DFT results

With HSE06 hybrid DFT, we obtain for CuSiBiS (space group R3m, #160) a computed lowest direct bandgap of 1.143 eV and a median of the optical transition energies of 4.111 eV.
With SCAN, we obtain for ReFe2Al (space group F-43m) (remark: doubtful) a computed electronic band gap of 0.00 eV.
Calculations on Mg₃VNi₄ (space group R3̄m, #166) (uniaxial strain ε = -2.4% along [112̄0]) with SevenNet-l3i5 (machine-learned potential) yield a strain energy per atom of 2.376 meV atom⁻¹ and a uniaxial stress σ (positive in tension) of -2.233 GPa.
With r2SCAN meta-GGA, we obtain for TaPtSi (space group Cmcm) an E_f of -0.56 eV/atom.